Computed values

| formula | symmetry | system | functional | ΔV/V [%] |
|---|---|---|---|---|
| CdZn2In2O6 | R3m | external pressure of 5 GPa | hybrid DFT (HSE06) | -3.211 |
| VMo2CrO6 | R3 | external pressure of 6 GPa | DFT (r2SCAN) | -2.146 |